First-principles data

Calculations on a neutral antimony vacancy (V_{Sb}) in rock-salt lanthanum antimonide (space group Fm-3m) (supercell size: 32 atoms, chemical potential limit: Sb-rich) with PET-OMAD-S (machine-learned potential) yield a formation energy E_f of 1.84 eV.